a-InGaZnO (In:Ga:Zn = 2:1:1), In atom (bonded to 5 O; to 6 O without the defect; 2.19 Å from the defect) at an O vacancy (charge 0; the missing O was bonded to 3 In and 1 Zn; nearest metals Zn at 1.8 Å, In at 1.9 Å, In at 2.1 Å, In at 2.2 Å and In at 3.6 Å) / HSE06 on r2SCAN geometries (remark: such values missed their lab check, which had only other elements; a learned potential made the glass; includes a lasting rearrangement of the glass) / quadrupole coupling C_Q of ¹¹⁵In: 168 MHz
gas-phase silylation Ir(C2H4)2Cp + SiH4 → Ir(C2H4)2(SiH3) + CpH / ωB97X-D3(BJ) / Ir-C distance (reacting bond in the first reactant): 2.19 Å / Ir-C Mayer bond order (reacting bond in the first reactant): 1.98 / Hirshfeld charge on the Ir in the first reactant: 0.20 e / H-Si distance (reacting bond in the second reactant): 1.48 Å / H-Si Mayer bond order (reacting bond in the second reactant): 0.96
bare TiN (100) substrate, surface Ti atom (bonded to 5 N, and to N of the adsorbate; 0.1 Å above the adsorbate-free surface's top heavy atom) beside the adsorbed product of the step HfCp(NMe2)3 → Hf(C5H5)(NMe2)2* + NMe2*, adsorption density 0.86 nm⁻² / RPBE ΔSCF on r2SCAN+rVV10 geometries (remark: its lab check passed, but had no case like this; the program warned about the relaxation's electronic state; its calibration, in a metal, may not carry over; the product may have lower forms) / core-level Ti 2p3/2 binding energy (from the Fermi level, calibrated to one measured line): 455.17 eV
amorphous HfO₂ with 6.7×10¹⁴ F atoms/cm², reaction Hf* + 4 F* + 4 CH3OH(g) → Hf vacancy + Hf(OCH3)4(g) + 4 HF(g) at a top Hf atom (originally bonded to 5 F and 1 O), 1.19 nm² slab cell / rev-vdW-DF2//r2SCAN+rVV10 (remark: r2SCAN+rVV10 missed its lab check on which materials etch; one patch of a glass that a learned potential made; the surface is metastable, as it has a lower form) / overall reaction energy per atom removed: 5.18 eV